Simulation summary

PBE0-D3(BJ)//ωB97X-D3(BJ) run on gas-phase dissociation Cu(NH2)(acac) → Cu(acac) + NH2, acac: acetylacetonato (remark: not checked against measurements; the double hybrid and the other functionals disagree) finished: bond dissociation energy at 0 K = 2.48 eV
B2GP-PLYP-D3(BJ)//ωB97X-D3(BJ) run on Au(N2) → Au + N2 (gas phase) (remark: not checked against measurements) finished: bond dissociation energy at 0 K = 0.04 eV